Calculated properties

crystal  symmetry  case  functional  remark  result  expt.
Ge₆SSe₄Te  #156  neutral vacant tellurium site (VTe), 48-atom cell, from the pure elements  SevenNet-0 (machine-learned potential)  -  ΔE_f 0.70 eV  -
intermetallic Nb₂W₃Mo₆  #12  (110) surface plane, 8.8 Å film  DFT-LDA  -  near-Fermi-level density of states (DOS, window half-width ≈ 0.2 eV) 0.871 states/eV per atom  -
calcium rhodium arsenide (CaRh₆As₄)  #187  -  HSE03  -  near-Fermi-level density of states (DOS, window half-width ≈ 0.4 eV) 0.374 states/eV per atom  -
intermetallic MoPtPdNi  #99  (110) surface plane, 5.7 Å film  HSE06 hybrid DFT  doubtful: it includes the strain energy of another functional's geometry  E_surf 2.31 J/m^2  -
silicon monotelluride  #36  nanosheet, 2 layers  HSE06+D3  -  cleavage energy E_cl 0.22 J/m^2  -
baddeleyite-type TaNO  -  (110) surface plane, 10.5 Å film  r2SCAN meta-GGA  -  electron affinity (EA) 3.40 eV  -
intermetallic ZnAl₃  #123  (110) surface plane, 4.0 Å film  WC  doubtful: it includes the strain energy of another functional's geometry  E_surf 1.07 J/m^2  -
tin hafnium selenide (SnHfSe₃)  #11  nanosheet, 1 layer  optB88-vdW  -  electron affinity (EA) 4.91 eV  -
nickel gallium sulfide (Ni₂GaS₃)  #9  -  r2SCAN meta-GGA  -  near-Fermi-level density of states (DOS, window half-width ≈ 0.4 eV) 0.774 states/eV per atom  -
intermetallic PdCu₂Ag₆  #71  -  r2SCAN meta-GGA  -  atomic volume 15.8 Å³/atom  -
lanthanum chromium aluminum germanide (La₃CrAl₃Ge₂)  #189  (10-10) surface plane, 12.4 Å film  DFT (PBEsol)  -  E_surf 1.21 J/m^2  -
yttrium manganese aluminum sulfide (Y₃MnAlS₇)  #173  -  r2SCAN meta-GGA  not the ground state  lattice parameter along the a axis 9.681 Å; c-axis lattice parameter 6.172 Å  a = 9.626, c = 6.12 Å
In₂Al₂PAs₃  #156  (11-20) surface plane, 10.3 Å film  HSE06 hybrid DFT  -  calculated E_gap 1.93 eV  -
Nb₃AsP₂  #43  (100) surface plane, 7.1 Å film  r2SCAN meta-GGA  -  work function φ 3.89 eV  -
intermetallic Pt₄Pd₃Ni  #12  neutral vacant palladium site (VPd) (next to 2 Ni, 2 Pd and 8 Pt), 32-atom cell  BEEF-vdW  -  near-Fermi-level density of states (DOS, window half-width ≈ 0.4 eV) 1.471 states/eV per atom; spin polarisation near the Fermi level -20.21 %; total magnetic moment per cell 8.525 μ_B; highest spin moment of any atom 0.879 μ_B  -
In7GaP3As5  P1  neutral P-on-As antisite (site 4 of 5), 32-atom cell, from the pure elements  DFT (PBEsol)  -  ΔE_f -0.03 eV  -
intermetallic Pt₅Ni₇  #12  (001) surface plane, 11.0 Å film  PBEsol+DMFT  -  calculated E_gap 0.00 eV  -
AlB2-type yttrium disilicide  -  scandium substituting for yttrium (ScY), 1 in 8  SCAN  doubtful: it includes the strain energy of another functional's geometry  substitutional energy 0.66 eV  -
intermetallic RuRhPtAl₃  #38  (010) surface plane, 4.2 Å film  HSE06 hybrid DFT  doubtful: it includes the strain energy of another functional's geometry  E_surf 2.30 J/m^2  -
intermetallic HfZrSn  #62  (010) surface plane, 9.6 Å film  HISS+SOC  doubtful: it includes the strain energy of another functional's geometry  E_surf 1.78 J/m^2  -
Ti₆C₂N  #136  -  HSE06 hybrid DFT  -  calculated E_gap 0.00 eV  -
Pt7Cu5  C2  Ni substituting for Pt (site 3 of 5), 1 in 21  r2SCAN meta-GGA  -  substitutional energy 0.18 eV  -
GeSi₅  #31  -  r2SCAN meta-GGA  -  lattice parameter along the a axis 3.873 Å; length of lattice vector b 11.63 Å; c-axis lattice parameter 5.472 Å  -
Ni8In  I4/mmm  -  r2SCAN meta-GGA  -  total magnetic moment per atom 0.47 μB/atom  -